Computed values

Crystal; Symmetry; System; Theory; Result
Rb₂AcLaS₄; P2/m; Sb(S) (next to 2 Ac, 1 La and 3 Rb), 1 in every 16 substituted; r2SCAN; "lattice constant a 7.669 Å; lattice constant b 4.390 Å; lattice constant c 8.180 Å; mean distance from the doped site to its 6 nearest neighbours 3.369 Å; change in volume per atom 2.323 %"
Ta₂VMo₃(101) surface; P4/mmm; 11.9 Å thick layer; r2SCAN; density of states within about 0.2 eV of the Fermi level 0.868 states/eV per atom